Within PBEsol on r²SCAN geometries, Si on Ta's site in amorphous Ta50C25N25 (mean over sites) (remark: not checked against measurements; a learned potential made the glass; some hops don't start from their lowest state; sites were chosen for an easy hop of the host's atom) is found to have a migration barrier into a neighboring Ta vacancy of 0.13 eV.